DFT results

DFT (PBE) predicts that A-type Y2O3 has a lattice constant a of 3.661 Å, a lattice constant c of 5.886 Å, a density of 5.488 g/cm³, a mean distance to the nearest neighbour of 2.275 Å and a shortest distance between two atoms of 2.200 Å. Experiment gives Y2O3 (Ia-3) a density of 5.01 g/cm³ (298 K).
DFT (PBEsol) predicts that the WC-type CrC(11-20) surface [P-6m2] (5.3 Å thick film) (remark: doubtful) has a surface energy of 3.92 J/m2.
PBE+D3(BJ) gives a freestanding sheet of MoSSe [P3m1] (number of layers: 2) an ionization energy of 5.80 eV.
rev-vdW-DF2 gives the WMo3(100) surface [C2/m] (8.9 Å thick film) a work function of 4.99 eV.
DFT (PBE) predicts that Ru replacing Fe (RuFe) (next to 4 Fe and 8 Ni) in Fe3CoNi2 [P4/mmm] (+1% equibiaxial strain parallel to (001), Ru doping level 16.7%) has a density of states within about 0.4 eV of the Fermi level of 1.184 states/eV per atom, a spin polarisation near the Fermi level of -23.78 %, a net spin moment of the cell of 18.75 μB and a largest spin moment on one atom of 2.648 μB.
MS2 predicts that K3CoF6 [Fm-3m] has a net magnetic moment of 0.00 μB/atom.
DFT-LDA gives the (010) surface of Pt2Mo-type VNi2 [Immm] (8.8 Å film) a work function of 4.75 eV.
DFT (PBEsol) predicts that the GeSiO4(110) surface [I4_1md] (8.6 Å thick film) has an electron affinity of 5.57 eV.
DFT-LDA gives Cr3Si-type Mo3Al a bulk modulus of 248 GPa.
DFT (PBE) gives the HgZnTe2(11-20) surface [R3m] (11.3 Å thick film) an electron affinity of 4.26 eV.
r2SCAN meta-GGA predicts that the V4GaS8(001) surface [F-43m] (9.6 Å thick film) (remark: doubtful) has a work function of 5.27 eV.
DFT (PBE) gives the (110) surface of AlN [Fm-3m] (4.3 Å film) (remark: doubtful: it includes the strain energy of another functional's geometry) a surface energy of 3.45 J/m2.
r2SCAN meta-GGA gives the WN(10-10) surface [P6_3mc] (7.5 Å thick film) a work function of 4.35 eV. Experimentally, WN (phase not stated) has a work function of 5 eV (capacitor top electrode material).
PBE0@PBE gives the InAl2BP4(11-20) surface [P3m1] (3.8 Å thick film) a calculated band gap of 2.67 eV.
PET-OMat-S (machine-learned potential) gives rock-salt SrTe [Fm-3m] a volume of 38.0 Å³/atom.
r2SCAN+rVV10 predicts that a neutral missing N atom (VN) (site 5 of 5) in In2Ga3N5 [R3m] (30-atom supercell) (remark: doubtful) has a net spin moment of the cell of 0.125 μB and a largest spin moment on one atom of 0.011 μB.